Computed values

## atomic Zr adsorbed on Si-terminated ZrSi2(021) (axes c < a < b)
RPBE//rev-vdW-DF2 results
remark: the same calculation in rev-vdW-DF2 missed its lab check
formation energy (against Zr(s)): -0.44 eV

## self-trapped holes (a peroxide at charge +2) in amorphous In-Ga-Zn oxide (In:Ga:Zn = 1:1:2), on atoms within a few Å of an O site at the top of the valence band, originally bonded to Ga at 1.84 Å, Zn at 1.91 Å, Zn at 1.97 Å, Fermi level at the conduction band minimum, against the perfect film
HSE06 (relaxed in HSE06) results
remark: a learned potential made the glass; not checked against measurements, and a related check on crystals missed; one site in one model
formation energy (charge +2): 3.57 eV
formation energy (charge +1): 1.97 eV

## Mo(110) with adsorbed SiHCl2
r²SCAN+rVV10//rev-vdW-DF2 results
remark: the same calculation in rev-vdW-DF2 missed its lab check; some starts fell apart, so it may be short-lived
formation energy (against HCl(g), SiH4(g) and H2(g)): -3.98 eV

## AlBr(CH3CH(CH2)CH3)3 adsorbed on the Al termination of γ-TiAl(110)
RPBE//rev-vdW-DF2 results
remark: the same calculation in rev-vdW-DF2 missed its lab check
formation energy (against Al(s), HBr(g), CH4(g) and H2(g)): 8.65 eV

## RuF on O/Ru(0001) at an O precoverage of 11.8 atoms/nm², 1.02 nm² cell
rev-vdW-DF2 results
remark: this method missed its lab check on clean surfaces
formation energy (against Ru(s), HF(g) and H2(g)): 1.37 eV
change in adsorption energy from the clean surface (positive if weaker): 1.12 eV

## PH2 on Mo/N-terminated β-Mo2N(001)
optB88-vdW//rev-vdW-DF2 results
remark: the same calculation in rev-vdW-DF2 missed its lab check; some starts fell apart, so it may be short-lived
formation energy (against PH3(g) and H2(g)): -1.68 eV

## near-interfacial V_O in a stack of nitrided SiO2 on the polar basal planes of 4H-SiC, 2.3 Å into the amorphous SiO2 from interface 2, the C face, (000-1), of 4H-SiC against nitrided SiO2, at a site bonded to 2 Si, Fermi level at the VBM of 4H-SiC, against O2 molecules
r²SCAN results
remark: one site in one model; not converged with the cell's size; not checked against measurements
formation energy (charge +2): 4.52 eV

## SiFCH3 adsorbed on Si-terminated CoSi2(111)
rev-vdW-DF2 results
remark: this method missed its lab check
formation energy (against CH4(g), SiH4(g), HF(g) and H2(g)): -1.79 eV

## H interstitial near the amorphous Al2O3/amorphous InGa3Zn2O8 interface, 1.5 Å into the amorphous InGa3Zn2O8 from interface 2, bonded to 1 O at charge +1, bonded to 1 Al + 1 Zn at charge -1, Fermi level at the VBM of amorphous InGa3Zn2O8, against H2 molecules
HSE06 results
remark: one site in one model; not checked against measurements
formation energy (charge +1): -3.26 eV
formation energy (charge -1): 4.18 eV

## fluorine incorporated in place of oxygen in an amorphous InGaZnO4 network quenched at 3 kelvin per picosecond, at an O site originally bonded to Zn at 1.99 Å, In at 2.03 Å, In at 2.05 Å, Fermi level at the conduction band minimum, against ½F2 and ½O2
DD-PBE0 results
remark: a learned potential made the glass; not checked against measurements; one site in one model
formation energy (charge +1): -0.58 eV

## (CH3)3CN(ads) on Si-terminated t-MoSi2(112) (N precoverage = 7.3 nm⁻²), 1.24 nm² cell
optB88-vdW//rev-vdW-DF2 results
remark: the same calculation in rev-vdW-DF2 missed its lab check on clean surfaces; the surface itself rearranges; an adsorbed state may be short-lived; the layer has a lower arrangement that the search missed; may include a further rebuilding of the surface
formation energy (against CH4(g), NH3(g) and H2(g)): 1.97 eV
change in adsorption energy from the clean surface (positive if weaker): 0.38 eV

## substitutional fluorine impurity (F_O) in an amorphous oxide of In and Ga in the atomic ratio 2:1, at an O site originally bonded to Ga at 1.87 Å, Ga at 1.92 Å, In at 2.24 Å, Fermi level at the conduction band minimum, against ½F2 and ½O2
HSE06 results
remark: a learned potential made the glass; not checked against measurements; one site in one model; may include the glass's own relaxation
formation energy (charge +1): -1.46 eV